According to r2SCAN+D3(BJ)-ATM, InS in P63/mmc, #194 has a lowest optical phonon at the zone centre (negative if imaginary) of 19.87 cm⁻¹.
According to PBE+D3(BJ), InGa3S4 in P3m1, #156 has a volume of 22.7 Å³ per atom.